crystal	space group	system	method	remark	f_res,min from the phonon scattering phase shifts, sharp or broad resonance [THz]
α-aluminum oxide	R3̄c	Ce_Al, charge state +1	HSE06 (partly with r²SCAN force constants) + T-matrix	not checked against measurements; the defect's scattering is probably a little low; a charged defect's resonance can depend on the cell's size	2.9
ZnTe	F-43m	P on Zn's site, charge +1	HSE06 (partly with r²SCAN force constants) + T-matrix	not checked against measurements; the defect's scattering is probably a little low; a charged defect's resonance can depend on the cell's size; from a small supercell, whose images affect the defect strongly	1.0
wurtzite gallium(III) nitride	-	W_Ga, charge state +3	PBEsol (partly with r²SCAN force constants) + T-matrix	not checked against measurements; the defect's scattering is probably a little low; a charged defect's resonance can depend on the cell's size; from a small supercell, whose images affect the defect strongly	3.6
boron nitride	F4̄3m	Hᵢ, uncharged, spin magnetic moment 1 μ_B	HSE06 (partly with r²SCAN force constants) + T-matrix	not checked against measurements; leaves out scattering by the defect's spin or reorientation; from a small supercell, whose images affect the defect strongly	11
wurtzite aluminum nitride	P6₃mc	Coᵢ, charge state -1	HSE06 (partly with r²SCAN force constants) + T-matrix	not checked against measurements; the defect's scattering is probably a little low; a charged defect's resonance can depend on the cell's size; from a small supercell, whose images affect the defect strongly	4.4
zinc-blende GeSi	F-43m	Ni on Si's site, ordered model, neutral	r²SCAN + T-matrix	not checked against measurements; rough, as its electronic state depends on the k-points; the real, disordered material conducts heat much less well	0.97
cubic aluminum arsenide	-	Ta_Al, charge state +2	HSE06 (partly with r²SCAN force constants) + T-matrix	not checked against measurements; the defect's scattering is probably a little low; a charged defect's resonance can depend on the cell's size; from a small supercell, whose images affect the defect strongly	2.0
3C-silicon carbide	-	Auᵢ, charge state +1	HSE06 (partly with r²SCAN force constants) + T-matrix	not checked against measurements; the defect's scattering is probably a little low; a charged defect's resonance can depend on the cell's size; from a small supercell, whose images affect the defect strongly	2.2
β-silicon nitride	-	O_N, N position 2c on the triad axis, defect with net charge -1	PBEsol (partly with r²SCAN force constants) + T-matrix	not checked against measurements; the defect's scattering is probably a little low; a charged defect's resonance can depend on the cell's size; this method makes the pure crystal's conductivity far too high	5.1
rutile stannic oxide	P4₂/mnm	Y_Sn, charge state -1	HSE06 (partly with r²SCAN force constants) + T-matrix	not checked against measurements; the defect's scattering is probably a little low; a charged defect's resonance can depend on the cell's size	2.9
zinc-blende aluminium phosphide	-	Sb_Al, charge state +2	HSE06 (partly with r²SCAN force constants) + T-matrix	not checked against measurements; the defect's scattering is probably a little low; a charged defect's resonance can depend on the cell's size	2.9
wurtzite InN	P63mc	Mo on In's site, charge +3	HSE06 (partly with r²SCAN force constants) + T-matrix	not checked against measurements; the defect's scattering is probably a little low; a charged defect's resonance can depend on the cell's size; the change in the bonds probably reaches beyond the atoms calculated; from a small supercell, whose images affect the defect strongly	5.6
zinc-blende BP	F-43m	interstitial H, charge +1	r²SCAN + T-matrix	not checked against measurements; rough, as an atom is too loosely held to be harmonic; its structure depends on the supercell's size	3.5
c-silicon	-	Cr_Si, neutral defect with 2 unpaired electrons	r²SCAN + T-matrix	not checked against measurements; leaves out scattering by the defect's spin or reorientation	3.0
alpha-Ga2O3	R-3c	S on O's site, neutral	PBEsol (partly with r²SCAN force constants) + T-matrix	not checked against measurements	3.1
c-boron arsenide	-	Tiᵢ, defect charge +1, spin magnetic moment 3 μ_B	PBEsol (partly with r²SCAN force constants) + T-matrix	not checked against measurements; leaves out scattering by the defect's spin or reorientation	6.5
rock-salt magnesia	-	Pd_Mg, neutral defect with 2 unpaired electrons	r²SCAN + T-matrix	not checked against measurements; leaves out scattering by the defect's spin or reorientation	5.0
cubic indium(III) arsenide	F4̄3m	P_As, neutral charge state	r²SCAN + T-matrix	not checked against measurements; the host's gap nearly or wholly closes in this functional	2.3